Calculations on Lu3Pd3SbAs2 (space group P-62m) with PBEsol, Reuss's bound at 300 K yield a BR (300 K, PBEsol) of 114 GPa.